DFT results

An O atom (bonded to 3 In and 1 Zn; 3.20 Å from the defect) at an O vacancy (charge +2; the missing O was bonded to 1 In, 1 Ga and 1 Zn; nearest metals In at 1.7 Å, Zn at 2.1 Å, Zn at 3.0 Å, Ga at 3.1 Å and Ga at 3.4 Å) in a-InGaZnO$_{4}$ was studied in HSE06 on r²SCAN geometries (remark: such values missed their lab check; a learned potential made the glass; includes a lasting rearrangement of the glass), where its quadrupole coupling C_Q of ¹⁷O equals -2.00 MHz.